Calculations on CaNiCu (Cm) with r2SCAN meta-GGA yield a mean Bader charge on calcium atoms of 1.33 e, a mean Bader charge on nickel atoms of -0.72 e and a mean Bader charge on copper atoms of -0.62 e. With r²SCAN+rVV10, we obtain for Sr4SnTe5 (I4, no. 79) an E_above_hull of 23 meV atom⁻¹, an E_coh of 4.04 eV/atom, a theoretical density of 5.06 g/cm³ and a formation enthalpy with spin-orbit coupling of -1.656 eV/atom. Calculations on Zr2Rh3Ge (P63/mmc, no. 194) with r2SCAN meta-GGA yield an enthalpy of formation of -0.8 eV/atom. Calculations on niobium(IV) telluride (R3m, no. 160) with r²SCAN+rVV10 yield a reflectivity at 450 nm of 36 %, a reflectivity at 550 nm of 40 %, a reflectivity at 633 nm of 37 % and a reflectivity at 650 nm of 37 %.